Computed values

Q: What does r2SCAN+rVV10 give for a surface Si atom (bonded to 4 Ni and Si, and to O of the adsorbate; 0.1 Å above the adsorbate-free surface's top heavy atom; one of 2 alike) beside reacted EtCOOH (split into C3H5O (on Ni and Si) and OH (on Si)) on bare (010) surface of NiSi (space group Pnma, b < a and b < c) (adsorbed at an areal density of 0.89/nm²) (remark: the thin slab distorts; the surface is metastable, as it has a lower form; other products may be lower)?
A: The smallest bonded Si–Ni distance is 2.27 Å, the largest bonded Si–Ni distance is 2.38 Å, the interatomic distance between bonded Si atoms is 2.59 Å and the Si–O bond length to the adsorbate is 1.65 Å.